First-principles data

tetragonal Ru₃WNb₂Ti₂ (P4mm) (P4mm-ordered, unlike-pair fraction 33%) was studied in r²SCAN+rVV10 (remark: doubtful: it includes the strain energy of another functional's geometry), where its energy relative to the P4mm order with 17% unlike pairs equals -12.43 meV/atom.